Computed values

Formula, Space group, Theory, Remark, Result
Ca₂Ge₄Ir₃, Cmce, r2SCAN, -, orbital-resolved DOS at E_F for Ca 3d (eV⁻¹ per Ca atom) 0.46; orbital-resolved DOS at E_F for Ir 5d (eV⁻¹ per Ir atom) 0.61; orbital-resolved DOS at E_F for Ge 4s (eV⁻¹ per Ge atom) 0.056; orbital-resolved DOS at E_F for Ge 4p (eV⁻¹ per Ge atom) 0.46
C₂₆H₂₈N₆O₄S₂, P1̄, r²SCAN+rVV10, -, H–N nearest-neighbor distance 1.03 Å; C–H nearest-neighbor distance 1.08 Å; C–O nearest-neighbor distance 1.23 Å; C–N nearest-neighbor distance 1.33 Å; smallest carbon–carbon separation d_min 1.38 Å; O–S nearest-neighbor distance 1.51 Å
BiLa₃Ni, Pnma, r²SCAN+rVV10, -, per-atom electron population of the occupied Bi(6s) states 1.6; barycentre of the filled part of the Bi 6s band referenced to the Fermi energy -10.97 eV; per-atom electron population of the occupied Bi(6p) states 3.7; barycentre of the filled part of the Bi 6p band referenced to the Fermi energy -2.54 eV
calcium hydride iodide, P4/nmm, r²SCAN+rVV10, -, "per-atom electron population of the occupied H(1s) states 1.7; hydrogen 1s band centre (filled states only, valence band top at zero) -1.93 eV; per-atom electron population of the occupied I(5p) states 5.7; iodine 5p band centre (filled states only, valence band top at zero) -1.58 eV"
Cu₅S₄, I4̄2m, r2SCAN, -, CIE L* 47; a* value 54; CIELAB b* -6; metric chroma C*_ab 55
PdS₆Ti₂, P1̄, r²SCAN+rVV10, -, "Pugh's ductility index (B/G) 1.56; longitudinal wave velocity 4.37 km s⁻¹; v_t 2.57 km s⁻¹; v_m 2.85 km s⁻¹; Θ_D 316 K; κ_ph,min 0.73 W/(m K)"
Rb2UCl6, P21/c, r²SCAN+U, -, "per-atom electron population of the occupied Rb(4p) states 6.0; rubidium 4p band centre (filled states only, valence band top at zero) -9.78 eV; per-atom electron population of the occupied U(6d) states 2.2; per-atom electron population of the occupied U(5f) states 2.8; uranium 5f band centre (filled states only, valence band top at zero) -0.79 eV; per-atom electron population of the occupied Cl(3p) states 5.4"
AcCeK₂Se₄, P2/m, r²SCAN+rVV10, -, "per-atom electron population of the occupied Ac(5f) states 0.4; actinium 5f band centre (filled states only, valence band top at zero) -2.24 eV; per-atom electron population of the occupied Se(4p) states 4.8; selenium 4p band centre (filled states only, valence band top at zero) -2.46 eV"
AuCaPdY, Amm2, r2SCAN, -, ρλ product along the least favorable axis 21.8 ×10⁻¹⁶ Ω m²
GaNi₃Ta₂, P6₃/mmc, r2SCAN, -, per-atom electron population of the occupied Ga(4p) states 2.7; barycentre of the filled part of the Ga 4p band referenced to the Fermi energy -3.89 eV
Ba2AtBr3, P-4m2, r²SCAN+rVV10, -, hull distance 89 meV atom⁻¹; density 4.90 g/cc; spin-orbit-corrected formation energy per atom -2.267 eV atom⁻¹
CoMo₂Ni, Pmm2, r2SCAN, -, d ln M/d ln V 3.21; bulk modulus B 237 GPa
Br₄MgRb₂, I4/mmm, r²SCAN+rVV10, -, main component V_zz of the EFG tensor at Rb -0.94 ×10²¹ V/m²; Rb-site field-gradient asymmetry parameter 0.00; absolute value of the nuclear quadrupole coupling constant of rubidium 3.03 MHz; highest ν_NQR(Rb) 1.52 MHz; main component V_zz of the EFG tensor at Mg -0.41 ×10²¹ V/m²; Mg-site field-gradient asymmetry parameter 0.00
F₆NiTi, R3̄, r²SCAN+U, -, "Pugh's ductility index (B/G) 0.70; longitudinal wave velocity 4.34 km s⁻¹; v_t 3.04 km s⁻¹; v_m 3.30 km s⁻¹; Θ_D 423 K; κ_ph,min 1.1 W/(m K)"
PdPt₆Rh₅, Immm, r2SCAN, "metallic, and in good metals electrons carry most of the heat", "Pugh's ductility index (B/G) 2.39; longitudinal wave velocity 4.61 km s⁻¹; v_t 2.39 km s⁻¹; v_m 2.67 km s⁻¹; Θ_D 325 K; κ_ph,min 0.87 W/(m K)"
Ti8FeNi3, P4/mmm, r2SCAN, -, Ti–Fe nearest-neighbor distance 2.56 Å; Ti–Ni nearest-neighbor distance 2.60 Å
PtS₈Sn₃, R3̄m, r²SCAN+rVV10, -, "sulfur 3p band centre (filled states only, valence band top at zero) -2.43 eV"
FeNb₄Si, I422, r2SCAN, -, main component V_zz of the EFG tensor at Si 1.02 ×10²¹ V/m²; Si-site field-gradient asymmetry parameter 0.00
LiZr(CO3)(PO4), P21, HSE06, -, calculated VBM–CBM gap 6.28 eV
gadolinium vanadate, P4/nbm, r2SCAN, -, VB1–VB2 splitting in the spin channel of the VBM 0.00 eV
Ca₂MgZn₂, C2/c, r2SCAN, -, cell volume per atom 25.1 Å3/atom
Pd3Se4, Fd-3m, r2SCAN, -, interband contribution to ε_2 at 0.5 eV 42; interband contribution to ε_2 at 0.75 eV 46; interband contribution to ε_2 at 1 eV 33; interband contribution to ε_2 at 1.25 eV 33; interband contribution to ε_2 at 1.5 eV 31; interband contribution to ε_2 at 2 eV 20
AgCuPdBr6, P42nm, r²SCAN+rVV10, -, cell volume per atom 25.0 Å3/atom
AuPdSe₂, R3̄m, r2SCAN, -, free-carrier plasma energy without interband screening 3.89 eV; lowest of the three principal unscreened plasma energies 3.48 eV; lowest plasmon excitation energy 15.31 eV; solar absorptance of an opaque sample 54 %; visible transmittance T_vis at a film thickness of 10 nm 32 %; bandwidth of hyperbolic dispersion 0.05 eV